Simulation summary

Formula & Space group & Case & Method & Formation energy [eV/atom] \\
\hline
rhombohedral LiFe6Ge5 & R-3m & - & r2SCAN & -0.1 \\
Ti5N2 & C2/c & - & LDA & -1.3 \\
monoclinic NaSmCoWO6 & P21 & - & r2SCAN+U+rVV10 & -2.5 \\
monoclinic TiGeSi & C2/c & - & r2SCAN & -0.4 \\
cubic BaSrZrSnO6 & F-43m & - & r2SCAN & -3.0 \\
BaAu2Bi4 & P42/mnm & - & r2SCAN+rVV10 & -0.3 \\
triclinic Ca4Ti4O11 & P1 & - & r2SCAN+rVV10 & -3.4 \\
Al(IO3)3 & P63 & - & r2SCAN & -0.9 \\
orthorhombic Y2Cu2Ge3 & Cmcm & - & r2SCAN+rVV10 & -0.7 \\
orthorhombic ordered GeSe0.5S0.5 & Pmc21 & - & HSE06+D3 & -0.3 \\
monoclinic ScIn7V8O32 & C2/m & spin-unpolarized & HSE06 & -2.2 \\
hexagonal La2Ni2Te & P63/mmc & - & r2SCAN+rVV10 & -0.9 \\
tetragonal Cu30Si2H & P4/mmm & spin-unpolarized & r2SCAN & 0.0 \\
BaVTeO6 & P-31c & - & r2SCANh & -2.3 \\
cubic Ta3W5 & Im-3m & - & r2SCAN & -0.1 \\
trigonal ordered Hg0.2Cd0.8Se & P3m1 & - & r2SCAN+rVV10 & -0.6 \\
CdZn2Te3 & Cc & - & HSEsol & -0.6 \\
orthorhombic Ca3MgIn2 & Cmmm & - & r2SCAN & -0.4 \\
tetragonal Y2Os & I4/mcm & - & r2SCAN & -0.2 \\
L13 Pt3Cu & - & - & r2SCAN & -0.1 \\
orthorhombic ordered In0.5Al0.5N & Pna21 & - & r2SCAN+rVV10 & -0.9 \\
BaSrTi2O6 & P4/mmm & - & r2SCAN+rVV10 & -3.5 \\
ZrTaN & P4/nmm & - & r2SCAN+rVV10 & -1.3 \\
tetragonal MgPbP2 & I-42d & - & r2SCAN+rVV10 & -0.2 \\
tetragonal Ta11Ir4 & P42/mnm & - & r2SCAN & -0.5 \\
GdCo2Si2 & I4/mmm & - & r2SCAN & -0.7 \\
YGe3 & Cmcm & - & r2SCAN & -0.5 \\
hexagonal Ba4Ta2O9 & P63/m & - & r2SCAN & -3.2 \\
monoclinic Cu2CdGeTe2S2 & C2 & - & HSE06 & -0.4 \\
LuBiTe3 & R3m & - & r2SCAN+rVV10 & -0.9 \\
cubic Er2Ni21B6 & Fm-3m & - & r2SCAN & -0.3 \\
trigonal PbLa2Br2 & P-3m1 & - & r2SCAN+rVV10 & -1.6 \\